compound; space group; system; functional; remark; result; experiment
Ti2CuAl3; Cmmm; -; HSE06 hybrid DFT; -; elastic Debye temperature 579.7 K; -
ordered W0.75Mo0.25C; P-6m2; -; DFT (PBEsol); -; volume 10.3 Å³/atom; -
Zr3W; Immm; -; HSE06 hybrid DFT; -; volume 21.2 Å³/atom; -
K2PtH4; I4/mmm; -; HSE06 hybrid DFT; -; "lattice constant a 5.810 Å; lattice constant c 7.725 Å; density 3.532 g/cm³; mean distance to the nearest neighbour 1.992 Å"; -
YScInGa; F-43m; -; r2SCAN meta-GGA; -; "density of states within about 0.2 eV of the Fermi level 0.501 states/eV per atom; mean Fermi velocity 4.179 10⁵ m/s"; -
CaIrB; P-6m2; -; r2SCAN meta-GGA; -; energy of formation -0.61 eV/atom; -
AlSbF6; C2/m; -; r2SCAN meta-GGA; doubtful; hole mass (harmonic mean over directions) 3.446 m_e; -
ordered GeS1.75Te0.25; Pm; -; r2SCAN+D3(BJ); -; lowest optical phonon at the zone centre (negative if imaginary) 23.30 cm⁻¹; -
AuGaSnS4; I-4; -; RS-DDH; -; calculated band gap 1.84 eV; -
ordered TiS0.5Se1.25Te0.25; P3m1; -; DFT-LDA; -; energy of formation -1.19 eV/atom; -
KSbSe2; C2/c; -; r2SCAN meta-GGA; -; mean electron mass 0.44 m_e; -
Ba2Cd2P2O; I4/mmm; on the lattice of Ba2Sr2P2O; MACE-MPA-0 (machine-learned potential); without LO-TO splitting; top optical phonon 282 cm-1; -
BaPtZn3; I4mm; -; DFT-LDA; -; energy of formation -0.41 eV/atom; -
YFe2GeSi; I4mm; -; PET-OMat-S (machine-learned potential); -; lowest optical phonon at the zone centre (negative if imaginary) 141.1 cm⁻¹; -
Sn4Si3C; P3m1; +1.5% biaxial strain in the (0001) plane; DFT (PBEsol); without LO-TO splitting; top optical phonon 529 cm-1; -
Ir2SbAsSe2; P2_1; -1.5% uniaxial strain along [001]; r2SCAN meta-GGA; -; volume 18.8 Å³/atom; -
Hf3N; P6_322; -; r2SCAN meta-GGA; -; lowest optical phonon at the zone centre (negative if imaginary) 87.50 cm⁻¹; -
ScPdGa; Cmcm; -; SCAN; doubtful: it includes the strain energy of another functional's geometry; energy of formation -0.93 eV/atom; -
CoSi; Pnma; -1.2% biaxial strain in the (001) plane; optB88-vdW; -; "density of states within about 0.2 eV of the Fermi level 0.567 states/eV per atom; energy relative to the unstrained cell 3.183 meV/atom; mean in-plane stress, positive in tension -3.960 GPa"; -
Sc2AlN3; P-3m1; +1.6% biaxial strain in the (0001) plane; WC; -; calculated band gap 0.30 eV; -
Co2C (dicobalt carbide); Pnnm; -0.75% biaxial strain in the (001) plane; DFT (PBEsol); without LO-TO splitting; top optical phonon 716 cm-1; -
L12 Ni3Ge; -; -0.8% uniaxial strain along [111]; PBEsol+DMFT; -; calculated band gap 0.00 eV; -
2H graphite (carbon); -; -; DFT-LDA; without LO-TO splitting; top optical phonon 1616 cm-1; highest zone-centre phonon 1588 cm⁻¹ (graphite, E2u intralayer mode, IR active, infrared reflectance)
ZrGe2CuN; P4/mmm; -; r2SCAN meta-GGA; -; energy of formation 0.12 eV/atom; -
Na2BaSnBr6; R3; -; r2SCAN meta-GGA; -; energy of formation -1.80 eV/atom; -
NiTi; P2_1/m; -2% uniaxial strain along [100]; DFT-LDA; -; "density of states within about 0.2 eV of the Fermi level 0.777 states/eV per atom; mean Fermi velocity 1.969 10⁵ m/s; energy relative to the unstrained cell 1.761 meV/atom; uniaxial stress, positive in tension -1.939 GPa"; -
Cu5Sn; R32; -; optB88-vdW; doubtful: it includes the strain energy of another functional's geometry; energy of formation 0.06 eV/atom; -
NiAs-type SnCu; P6_3/mmc; +1.5% shear strain between [0001] and [11-20]; optB88-vdW; without LO-TO splitting; top optical phonon 193 cm-1; -
Sn3C3Si2; P3m1; -; DFT (PBEsol); -; bulk modulus 112 GPa; -
Ba4PN; P2/m; -; optB86b-vdW; -; density of states within about 0.2 eV of the Fermi level 0.646 states/eV per atom; -
CdSiCl6; R-3; -; DFT-LDA; -; calculated smallest direct gap 2.270 eV; -
MnVF6; R-3; -; r2SCAN meta-GGA; -; energy of formation -3.08 eV/atom; -